Computed values

| compound | symmetry | case | theory | remark | result |
|---|---|---|---|---|---|
| hydroxylated m-HfO2(-111) with terminal and bridging OH coverages of 2.3 and 2.3 nm⁻² | - | C atom (bonded to 3 H and O; C-O 1.39 Å) of intact adsorbed Ti(OMe)4, 0.76 nm⁻² coverage | PBEsol ΔSCF on r2SCAN+rVV10 geometries | not checked against measurements; a bond of the surface opens | core-level C 1s binding-energy shift (relative to C bonded to 3 H and O in gaseous Ti(OMe)4) 0.68 eV |
| SiO2 (amorphous, surface OH: 4.1 nm⁻²) | - | loss peak (mostly the O-C stretch of CH3 bonded to O; the lower in wavenumber of 2 such) in the infrared difference spectrum (after less before, reacting groups only, field normal to the surface, 20 cm-1 line width) of the step O-H* + O-Hf(OMe)3* → (O)2Hf(OMe)2* + MeOH (earlier: Hf(OMe)4 monomer binds at O-H and loses OMe as MeOH), in-plane cell area of 1.5 nm² | r2SCAN+rVV10 | such values missed their lab check in r2SCAN+rVV10; one small patch, and a learned potential made the glass; the product may have lower forms | harmonic frequency 1037 cm^-1 |
| reaction Ru(Me-amd)2(CO)2* → Ru(Me-amd)(CO)2* + Me-amd* on Ru(0001) precovered with 10.1 H per nm² | - | 1.59 nm² cell, Me-amd: N,N'-dimethylacetamidinate | RPBE//rev-vdW-DF2 | the search may have missed a lower arrangement of the layer; the reactant is unbound in this method, so this means little | barrier height from the adsorbed reactant to the transition state 0.13 eV |
| diamond cubic silicon | Fd-3m, No. 227 | substitutional zinc complexed with substitutional tellurium, charge +1, spin 1/2, about Cs symmetry, nucleus: Si with 4 Si at 2.36 to 2.37 Å, 2.36 Å from the atom with the most spin, mean of 2 alike | DD-PBE0 on HSE06 geometries | probably depends on the cell's size; the isotropic part lacks core polarization | Fermi-contact hyperfine coupling a for silicon-29 -2.75 MHz; anisotropic ²⁹Si hyperfine constant b (A∥ = a + 2b) -4.23 MHz |
| alpha-aluminium oxide | R-3c, No. 167 | aluminum-site zirconium complexed with aluminum-site zirconium, charge -1, spin 1/2, about Ci symmetry, nucleus: Al with 6 O at 1.83 to 2.11 Å, 2.77 Å from the atom with the most spin, mean of 2 alike | DD-PBE0 on HSE06 geometries | - | ²⁷Al quadrupolar coupling constant -8.17 MHz; integrated spin magnetization in the atom's Voronoi volume 0.002 electrons |
| monoclinic HfO2(001) sandwiched between Ti3AlC(001) electrodes | - | Al atom (bonded to 1 O at 1.92 Å, 1 C at 2.05 Å and 4 Ti at 2.76 to 3.00 Å; bonded to the added C; in the electrode's outer plane) at interstitial C (0.5 Å outside the electrode's outer plane) in a stack | r²SCAN | one small model of the interface; the stack's own moments are left out | ground-state atoms-in-molecules (AIM) charge on Al 0.65 e |